First-principles data

The band of the symmetric Ru-C stretch of CH bonded to two C and Ru (mixed with the skeletal bend at Ru bonded to seven C and O; one mode per cell) at the reacting site before the step O-Ru(C5H5)(CO)2* + H2O → O-Ru(OH)(CO)2* + CpH (earlier: RuCpEt(CO)2 binds at O-H and loses Et as C2H6) on α-cristobalite SiO2(101) surface with 4.9 single silanol groups per nm² (slab model with a cell area of 1.6 nm²) was studied in DFT (PBEsol) (remark: such values missed their lab check in r2SCAN+rVV10; less sure, as it couples to atoms that were held), where its harmonic wavenumber equals 313 cm^-1.